DFT results

MnZn3Te4 (space group R3m), spin spiral, turn angle 120° / PBEsol / largest atomic spin magnetic moment: 4.119 μB / energy relative to the ferromagnetically initialized state: -21.96 meV per Mn atom
Ca2MnBr6 (space group R-3) / DD-RSH-CAM / largest atomic spin magnetic moment: 4.681 μB
CoI2, two-dimensional structure, cell parameters taken from CdI2 / HSE06 / largest atomic spin magnetic moment: 2.632 μB
MnPdPtO6 (space group P312) / r2SCAN+rVV10 / largest atomic spin magnetic moment: 2.915 μB
BaFeSbO6 (space group P312), magnetic moments reversed on every other (10-11) plane / r²SCAN / largest atomic spin magnetic moment: 2.539 μB / energy relative to the ferromagnetically initialized state: -7.97 meV per Fe atom
TlCdCrBr6 (space group P312), cell parameters taken from TlCdCrCl6 / rMS-RPBEl / largest atomic spin magnetic moment: 2.959 μB
CsUAgS3 (space group Cmcm) / HSE06 / largest atomic spin magnetic moment: 1.890 μB
PbNiC2O6 (space group R-3m) / PBEsol / largest atomic spin magnetic moment: 1.602 μB